Simulation summary

1. CsSrSbBr₆ (P312, no. 149): r2SCAN+rVV10 calculated spin-orbit-corrected direct band-gap energy 3.02 eV
2. CsCuHgS2 (P2/c): r2SCAN+rVV10 calculated spin-orbit-corrected direct band-gap energy 2.14 eV
3. Tl₅Se₂Cl (P4/ncc, no. 130): r2SCAN+rVV10 calculated spin-orbit-corrected direct band-gap energy 0.41 eV
4. K₂PbHgO₄ (P2/m, no. 10): r2SCAN calculated spin-orbit-corrected direct band-gap energy 0.62 eV
5. Cs₄BaSn₃Se₉ (R3, no. 146): r2SCAN+rVV10 calculated spin-orbit-corrected direct band-gap energy 2.10 eV
6. KIn₂Sn₂Cl₇ (Imm2, no. 44): r2SCAN+rVV10 calculated spin-orbit-corrected direct band-gap energy 1.91 eV
7. BaLaAuTe₂Se (Cmcm, no. 63): r2SCAN+rVV10 calculated spin-orbit-corrected direct band-gap energy 1.25 eV
8. Na₃IrF₆ (P2₁/c, no. 14): r2SCAN calculated spin-orbit-corrected direct band-gap energy 2.82 eV
9. K₄US₅ (I4, no. 79): r2SCAN+rVV10 calculated spin-orbit-corrected direct band-gap energy 0.99 eV
10. Rb₄Sn₃Cl₁₀ (I4/mmm, no. 139): r2SCAN+rVV10 calculated spin-orbit-corrected direct band-gap energy 0.91 eV
11. YHTe (P-6m2): r2SCAN calculated spin-orbit-corrected direct band-gap energy 1.81 eV
12. BiIn₂GaI₆ (R3, no. 146): r2SCAN+rVV10 calculated spin-orbit-corrected direct band-gap energy 0.30 eV
13. La2Th2S7 (Imm2): r2SCAN calculated spin-orbit-corrected direct band-gap energy 1.26 eV
14. Na₂PbRh₂O₆ (C2/m, no. 12): r2SCAN calculated spin-orbit-corrected direct band-gap energy 1.56 eV
15. CaAgSeI (R3̄m, no. 166): r2SCAN+rVV10 calculated spin-orbit-corrected direct band-gap energy 1.89 eV
16. TlSbO₄ (Cmmm, no. 65): r2SCAN calculated spin-orbit-corrected direct band-gap energy 0.36 eV
17. Cs₂TeI₄Cl₂ (I4/mmm, no. 139): r2SCAN+rVV10 calculated spin-orbit-corrected direct band-gap energy 1.76 eV
18. HfOSe (P2₁3, no. 198): r2SCAN calculated spin-orbit-corrected direct band-gap energy 3.29 eV
19. BaP₂TeO₈ (R32, no. 155): r2SCAN calculated spin-orbit-corrected direct band-gap energy 3.37 eV
20. Cs₄TeS (P4/mmm, no. 123): r2SCAN+rVV10 calculated spin-orbit-corrected direct band-gap energy 1.95 eV
21. Pb₃GaCl₇ (C2/m, no. 12): r2SCAN+rVV10 calculated spin-orbit-corrected direct band-gap energy 3.15 eV
22. K₆IBr₅ (C2/m, no. 12): r2SCAN+rVV10 calculated spin-orbit-corrected direct band-gap energy 4.55 eV
23. Na3AcBi2Te6 (C2/m): r2SCAN+rVV10 calculated spin-orbit-corrected direct band-gap energy 1.39 eV
24. AlTiTaO₆ (P3̄1c, no. 163): r2SCAN calculated spin-orbit-corrected direct band-gap energy 3.07 eV
25. RbRe3Cl10 (C2/m): r2SCAN+rVV10 calculated spin-orbit-corrected direct band-gap energy 1.06 eV
26. SnF4 (Cmmm): r2SCAN+rVV10 calculated spin-orbit-corrected direct band-gap energy 4.31 eV
27. C₁₄H₃₂I₄P₂Se₂ (P1̄, no. 2): r2SCAN+rVV10 calculated spin-orbit-corrected direct band-gap energy 1.94 eV
28. CaWON₂ (Pmc2₁, no. 26): r2SCAN calculated spin-orbit-corrected direct band-gap energy 1.96 eV
29. MgGeWO6 (P-31c): r2SCAN calculated spin-orbit-corrected direct band-gap energy 2.92 eV
30. ScWReO8 (P3m1): r2SCAN+rVV10 calculated spin-orbit-corrected direct band-gap energy 3.58 eV
31. Ag2HfF6 (P21/c): r2SCAN calculated spin-orbit-corrected direct band-gap energy 2.82 eV
32. RbAgPtCl6 (P312): r2SCAN+rVV10 calculated spin-orbit-corrected direct band-gap energy 1.57 eV